Calculated properties

1. Pd3Tl2S2 (R-3m), r2SCAN structure: r²SCAN + Boltzmann transport with a constant mean free path (remark: not checked against measurements) Δρ⊥/ρ0 (orbital, averaged over three axes, Bλ = 100 T·nm) 3.1 %, Δρ⊥/ρ0 (orbital, averaged over three axes, Bλ = 1000 T·nm) 92 %, orbital Δρ/ρ (B ∥ I, three-axis average, Bℓ = 100 T nm) 2.0 %, orbital Δρ/ρ (B ∥ I, three-axis average, Bℓ = 1000 T nm) 47 %